DFT results

At the MACE-MPA-0 (machine-learned potential) level, Ga2RuIr (#225) shows a bulk modulus of 227 GPa.

According to PET-MAD-S 1.6+D3(BJ) (machine-learned potential), AlVO4 (aluminium vanadate) (#141) has a bulk modulus of 201 GPa.